Crystal	Symmetry	Case	Theory	Remark	Surface formation energy [J m⁻²]
ordered Cd0.5Zn0.5Se	R3m	(11-20)-oriented surface, 10.3 Å thick	MACE-MPA-0 (machine-learned potential)	-	0.24
Pd2SrBaP2	P-3m1	(11-20)-oriented surface, 6.2 Å thick	HISS	doubtful: it includes the strain energy of another functional's geometry	0.93